DFT results

methylated amorphous SiO2 (a model of SiOCH), with 2.8 Si-CH3 and 1.4 OH per nm², reaction O-H* + Ta(NtBu)(NMe2)3 → O-Ta(NtBu)(NMe2)2* + HNMe2 (Ta(NtBu)(NMe2)3 = (tert-butylimido)tris(dimethylamido)tantalum) at a full inhibitor layer of (dimethylamino)trimethylsilane (bound by SiMe3(NMe2) + H* → SiC3H9* + C2H7N; 0.7 per nm²), 1.45 nm² cell by HSE06-D3(BJ)//r2SCAN+rVV10 (remark: not checked against measurements; one patch of a glass that a learned potential made; the slab may have a lower form) → transition-state energy relative to the separated reactants -0.40 eV, E_TS − E_IS, with the adsorbed state as initial state (IS) 0.69 eV, reaction energy from the separated reactants to the adsorbed products -1.39 eV, ΔE_rxn (separated reactants → separated products) -0.93 eV